Simulation summary

[r2SCAN+U] SrFeAlO4 (I-4): closest Al–O contact distance = 1.77 Å, closest Fe–O contact distance = 1.87 Å, closest Sr–O contact distance = 2.53 Å
[r2SCAN+rVV10] Se₅SrY₄ (C2/m, #12): calculated Eg = 0.00 eV
[r²SCAN] Cr₅MoSi₂ (P4̄m2, #115): real permittivity ε′ at 633 nm = 3.5, imaginary part of the dielectric function at 633 nm = 36
[HSE06] ClCrO₄Sr₂ (Pbcm, #57): max abs(m) in Cr atomic spheres = 0.77 Bohr magnetons
[r²SCAN] Zr6GaSn (Pm-3) (remark: metallic, and in good metals electrons carry most of the heat): bulk-to-shear modulus ratio = 1.93, longitudinal speed of sound = 5.02 km s⁻¹, transverse wave speed cT = 2.78 km s⁻¹, average speed of sound = 3.10 km s⁻¹, Debye temperature θD = 331 K, minimal lattice thermal conductivity (k_min) = 0.76 W/m-K
[r2SCAN+rVV10] MnMo₂S₂Se₄ (Cc, #9): closest Mn–S contact distance = 2.34 Å, closest Mo–Se contact distance = 2.52 Å
[r²SCAN] NiRh₄TiZn₂ (P4/mmm, #123) (remark: metallic, and in good metals electrons carry most of the heat): bulk-to-shear modulus ratio = 2.36, longitudinal speed of sound = 5.73 km s⁻¹, transverse wave speed cT = 2.98 km s⁻¹, average speed of sound = 3.34 km s⁻¹, Debye temperature θD = 419 K, minimal lattice thermal conductivity (k_min) = 1.2 W/m-K
[r2SCAN+U] NaO₆Si₂V pyroxene: me* = 32.00 m0